Computed values

SrCdO2 [P4/mmm]
functional: vdW-DF2
elastic Debye temperature: 385.5 K

C4H5N3O2 [P1]
functional: r2SCAN+D3(BJ)
computed smallest direct gap: 2.432 eV

TlLiIrCl6 [P312]
functional: r2SCAN
density of states within about 0.2 eV of the Fermi level: 0.586 states/eV per atom

TiSn3SSe7 [Pm], -2.4% biaxial strain in the (001) plane
functional: rev-vdW-DF2
reflectance at 589 nm: 36.09 %
refractive index at 589 nm: 3.512
extinction coefficient at 589 nm: 1.274
refractive index at 193 nm: 1.196
extinction coefficient at 193 nm: 2.386

Pd3Ni3GeSi5 [P4mm], -2.4% uniaxial strain along [110]
functional: HSE12s
volume: 12.7 Å³ per atom

BeGa2Te4 [I-4], +2% biaxial strain in the (001) plane, other dimensions held
functional: HLE17
mean electron effective mass: 0.32 electron masses

Nb2TiMo [P4/mmm]
functional: PBEsol
lowest optical phonon at the zone centre (negative if imaginary): 104.4 cm⁻¹

BaBiCuS3 [Cmcm]
functional: r2SCAN
remark: doubtful
mean electron effective mass: 0.38 electron masses

Sr4Au3Sb [I4/mmm], +2% biaxial strain in the (001) plane
functional: r2SCAN
lattice constant a: 5.610 Å
lattice constant c: 15.21 Å
density: 7.377 g/cm³
mean distance to the nearest neighbour: 3.340 Å
shortest distance from Sb to its first shell of neighbours: 3.412 Å
longest distance from Sb to its first shell of neighbours: 3.412 Å

Li2MgBr4 [Cmmm]
functional: r2SCAN
volume: 23.4 Å³ per atom

BaGa2B2O7 [R32]
functional: PBEsol
formation energy: -2.40 eV per atom

Ba3SrTa4Ir4 [I4mm]
functional: PET-MAD-S 1.6 (machine-learned potential)
volume: 28.1 Å³ per atom